DFT results

A surface Ga atom (bonded to 3 O, and to N of the adsorbate; level with the adsorbate-free surface's top heavy atom; one of 2 alike) beside the adsorbed product of the step Hf(NMe2)4 → Hf(NMe2)3* + NMe2* on bare (010) β-Ga2O3 (areal coverage of 0.73 per square nanometer) was studied in r2SCAN ΔSCF on r2SCAN+rVV10 geometries (remark: its lab check passed, but had no case like this; the surface is metastable, as it has a lower form; the product may have lower forms), where its Ga 2p3/2 binding energy shift relative to the substrate peak equals -0.35 eV, its initial-state term of ΔEB(Ga 2p3/2) relative to the substrate line equals -0.22 eV and its ΔBE_final(Ga 2p3/2) vs. substrate peak equals -0.13 eV.

Within HSE06 ΔSCF on r2SCAN+rVV10 geometries, a surface Ga atom (bonded to 3 As, and to O of the adsorbate; 0.4 Å below the adsorbate-free surface's top heavy atom; one of 2 alike) beside intact adsorbed O3 on clean (110)-oriented GaAs surface (areal coverage of 0.74 per square nanometer) (remark: its lab check passed, but had no case like this; at best metastable, as a reacted form is lower; a bond of the surface opens) is found to have a Ga 2p3/2 binding energy shift relative to the substrate peak of 0.30 eV.